DFT results

Crystal, System, Theory, Remark, O K-edge absorption intensity at the top of peak 1 of 3 (as a cross section) [Mb], "σ_peak (O K-edge, 2nd of 3 peaks) [Mb]", O K-edge XANES peak cross-section (peak 3 of 3) [Mb]
amorphous phase of In-Ga-Zn-O with 2:1:1 cation stoichiometry, "O atom (neighbours In at 2.03 Å (which has 5 O), In at 2.10 Å (6 O), In at 2.12 Å (6 O)), melt-quench model no. 6, without defects, 1 eV smearing, energy calibration from the experimental ZnO peak position", r2SCAN with half a core hole, not checked against measurements; a learned potential made the glass, 1.24, 0.96, 0.49
non-crystalline In-Ga oxide of metal composition In:Ga = 1:5, "O atom (neighbours Ga at 1.78 Å (which has 4 O), Ga at 1.79 Å (4 O)), melt-quench model no. 6, without defects, 1 eV smearing, energy calibration from the experimental ZnO peak position", LAK with a full core hole on r2SCAN geometries, not checked against measurements; a learned potential made the glass, 0.90, 0.79, 0.44